Computed values

rock-salt scandium monoselenide | r2SCAN, harmonic | minimum optical phonon frequency at q = 0 (r2SCAN, imaginary given as negative) 237 cm-1 | highest optical phonon frequency at the Gamma point calculated with r2SCAN without LO/TO splitting 237 cm-1 | lowest r2SCAN phonon frequency at zone-boundary points q = G/2 (negative if imaginary) 38 cm-1 | largest-magnitude imaginary frequency in the r2SCAN phonon spectrum (shown as negative, 0 if none) 0 cm-1 | highest frequency in the r²SCAN phonon dispersion 239 cm-1 | phonon DOS centroid (r2SCAN) 154 cm-1
NaAuIn2 (Cmcm) | r2SCAN, harmonic | minimum optical phonon frequency at q = 0 (r2SCAN, imaginary given as negative) 51 cm-1 | highest optical phonon frequency at the Gamma point calculated with r2SCAN without LO/TO splitting 185 cm-1 | lowest r2SCAN phonon frequency at zone-boundary points q = G/2 (negative if imaginary) 33 cm-1 | largest-magnitude imaginary frequency in the r2SCAN phonon spectrum (shown as negative, 0 if none) 0 cm-1 | highest frequency in the r²SCAN phonon dispersion 185 cm-1 | phonon DOS centroid (r2SCAN) 104 cm-1
tetragonal Sc₄SiSe₃ (No. 139), element: Si | r2SCAN, harmonic | minimum optical phonon frequency at q = 0 (r2SCAN, imaginary given as negative) 101 cm-1 | highest optical phonon frequency at the Gamma point calculated with r2SCAN without LO/TO splitting 368 cm-1 | lowest r2SCAN phonon frequency at zone-boundary points q = G/2 (negative if imaginary) 72 cm-1 | largest-magnitude imaginary frequency in the r2SCAN phonon spectrum (shown as negative, 0 if none) 0 cm-1 | highest frequency in the r²SCAN phonon dispersion 371 cm-1 | phonon DOS centroid (r2SCAN) 188 cm-1
rhombohedral VGa₃O₇ (No. 160) | r2SCAN, harmonic | minimum optical phonon frequency at q = 0 (r2SCAN, imaginary given as negative) 37 cm-1 | highest optical phonon frequency at the Gamma point calculated with r2SCAN without LO/TO splitting 1014 cm-1 | lowest r2SCAN phonon frequency at zone-boundary points q = G/2 (negative if imaginary) 54 cm-1 | largest-magnitude imaginary frequency in the r2SCAN phonon spectrum (shown as negative, 0 if none) 0 cm-1 | highest frequency in the r²SCAN phonon dispersion 1042 cm-1 | phonon DOS centroid (r2SCAN) 398 cm-1
Hf2Ni2Rh4B (I4/mmm) | r2SCAN, harmonic | minimum optical phonon frequency at q = 0 (r2SCAN, imaginary given as negative) 77 cm-1 | highest optical phonon frequency at the Gamma point calculated with r2SCAN without LO/TO splitting 634 cm-1 | lowest r2SCAN phonon frequency at zone-boundary points q = G/2 (negative if imaginary) 77 cm-1 | largest-magnitude imaginary frequency in the r2SCAN phonon spectrum (shown as negative, 0 if none) 0 cm-1 | highest frequency in the r²SCAN phonon dispersion 641 cm-1 | phonon DOS centroid (r2SCAN) 212 cm-1
cubic ZnRh (No. 221) | r2SCAN, harmonic | minimum optical phonon frequency at q = 0 (r2SCAN, imaginary given as negative) 228 cm-1 | highest optical phonon frequency at the Gamma point calculated with r2SCAN without LO/TO splitting 228 cm-1 | lowest r2SCAN phonon frequency at zone-boundary points q = G/2 (negative if imaginary) 65 cm-1 | largest-magnitude imaginary frequency in the r2SCAN phonon spectrum (shown as negative, 0 if none) 0 cm-1 | highest frequency in the r²SCAN phonon dispersion 256 cm-1 | phonon DOS centroid (r2SCAN) 169 cm-1
orthorhombic Ga₄Ni₄Y₃ (No. 71) | r2SCAN, harmonic | minimum optical phonon frequency at q = 0 (r2SCAN, imaginary given as negative) 50 cm-1 | highest optical phonon frequency at the Gamma point calculated with r2SCAN without LO/TO splitting 258 cm-1 | lowest r2SCAN phonon frequency at zone-boundary points q = G/2 (negative if imaginary) -38 cm-1 | largest-magnitude imaginary frequency in the r2SCAN phonon spectrum (shown as negative, 0 if none) -38 cm-1 | highest frequency in the r²SCAN phonon dispersion 263 cm-1
Ni6Si2B (P-62m) | r2SCAN, harmonic | minimum optical phonon frequency at q = 0 (r2SCAN, imaginary given as negative) 161 cm-1 | highest optical phonon frequency at the Gamma point calculated with r2SCAN without LO/TO splitting 582 cm-1 | lowest r2SCAN phonon frequency at zone-boundary points q = G/2 (negative if imaginary) -14 cm-1 | largest-magnitude imaginary frequency in the r2SCAN phonon spectrum (shown as negative, 0 if none) -14 cm-1 | highest frequency in the r²SCAN phonon dispersion 651 cm-1